Computed values

* Ag2Br6Re (R-3, no. 148): r²SCAN+rVV10 cell volume per atom 26.3 A^3/atom
* FeVO4·H2O (P-1, no. 2): a test of r²SCAN+U's magnetic order (no splitting calculated) mean AM spin splitting at the HSE06 level 0.000 eV
* F3HgSr (I4/mmm, no. 139): r2SCAN cell volume per atom 18.3 A^3/atom
* LaO4Pa (P4/mmm, no. 123): r2SCAN enthalpy of formation -3.95 eV/atom
* MnF2 (P-3m1), start: HSE06: DFT (HSE06) HSE06 starting-point band gap for G0W0 4.21 eV
* K2Mn2V9O17 (P1): r²SCANh calculated minimum direct band gap 0.99 eV, crystal density 4.19 g/cc
* BaMnNi2O6 (P312, no. 149): r2SCAN crystal density 5.17 g/cc, energy of cohesion 4.99 eV/atom
* Cu3Na12Se8 (I-4m2, no. 119): r²SCAN+rVV10 maximum on-site magnetic moment 0.33 μB, Js 0.02 T, absolute value of the spin polarization at EF 85 %, energetic preference for ferromagnetism over the lowest-lying alternative ordering 6 meV per magnetic atom
* palmierite-type Ba3Nb2O8: G0W0 from r²SCAN calculated minimum direct gap minus fundamental gap from G0W0, excluding exciton binding 0.09 eV
* La3Ni5Zn4 (Cm, no. 8): r2SCAN cell volume per atom 16.7 A^3/atom
* Bi3Ti2Zr3 (P63/mcm, no. 193): r2SCAN enthalpy of formation -0.33 eV/atom
* Co4GaMn (Cmmm, no. 65): r2SCAN cell volume per atom 11.7 A^3/atom
* La4Mg3MnNi16 (P-43m, no. 215): r2SCAN maximum on-site magnetic moment 4.26 μB, Js 0.26 T, absolute value of the spin polarization at EF 67 %, energetic preference for ferromagnetism over the lowest-lying alternative ordering 55.7 meV per magnetic atom
* defect chalcopyrite Al2CdSe4: r2SCAN G 21 GPa, E 53 GPa
* Ca7La2Os (P-6m2, no. 187): r2SCAN cell volume per atom 40.8 A^3/atom
* CdLi2Nd (Fm-3m, no. 225): r2SCAN compression modulus 36 GPa
* MnV3O(OH)10·H2O (Pc, no. 7): r²SCAN+U+rVV10 (remark: the magnetic order is undecided) magnetic moment 0.36 μB/atom
* Tl2CoFeTe4 (I-42m): HSE06 calculated minimum direct band gap 0.21 eV
* Mn2Hg15O3 (P1): r2SCAN maximum on-site magnetic moment 3.48 μB, Js 0.00 T, absolute value of the spin polarization at EF 0.0 %, energetic preference for ferromagnetism over the lowest-lying alternative ordering -94.6 meV per magnetic atom
* Ni2Sc9Te8 (P-3m1, no. 164): r2SCAN cell volume per atom 23.9 A^3/atom
* Rb3YCl6 (R-3c): DD-r²SCANH with spin-orbit coupling calculated band gap Eg 8.94 eV
* B4Ni3V (P63/m, no. 176): PBE crystal density 6.56 g/cc, energy of cohesion 5.93 eV/atom, total density of states (TDOS) at EF 0.60 per eV per atom
* NaScSe2 (Fd-3m): r2SCAN (remark: the crystal is unstable) reaction energy for release of solid selenium 3.49 eV per Se atom
* AsCrRu (P-62m, no. 189): r2SCAN calculated band gap Eg 0.00 eV